DFT results

PET-OMat-S (machine-learned potential) predicts that Al4Hf3C6 in R-3m (+1.5% biaxial strain in the (0001) plane, other dimensions held) has a strain energy of 8.345 meV atom⁻¹ and an avg. in-plane stress (+ = tension) of 7.155 GPa.

rev-vdW-DF2 gives AlBN2 in Cm, #8 (under an applied pressure of 12 GPa) a density of 3.104 g/cm3, an average nearest-neighbour interatomic distance of 1.577 Å, a shortest B–neighbor distance in the first coordination shell of 1.428 Å, a longest B–neighbour distance in the first coordination sphere of 1.565 Å and a volume change of -13.23 %.

PET-OMAD-S (machine-learned potential) predicts that BiPtLu in P4/nmm, #129 has an atomic volume of 25 A^3/atom.

Experimentally, unstrained Nb2O5 (phase not stated) has an electron mass of 3 m_e (density-of-states). DFT (PBE) predicts that R-Nb2O5 in C2/m (-1% uniaxial strain along [100]) has an average electron effective mass of 0.62 m₀.

DFT (PBEsol) predicts that TaSbO5 in Pm, #6 has an atomic volume of 14 A^3/atom.

DFT (PBEsol) gives Sn3SeTe2 in P-3m1, #164 an a-axis lattice constant of 4.371 Å, a c-axis lattice parameter of 10.67 Å, a density of 6.495 g/cm3 and an average nearest-neighbour interatomic distance of 3.064 Å.

DFT (r2SCAN) gives normal spinel SnMg2O4 in Fd-3m, #227 an atomic volume of 11 A^3/atom.

DFT (r2SCAN) predicts that RuCo in P3m1 (-2% biaxial strain in the (0001) plane) (remark: doubtful) has a strain energy of 18.18 meV atom⁻¹ and an avg. in-plane stress (+ = tension) of -12.10 GPa.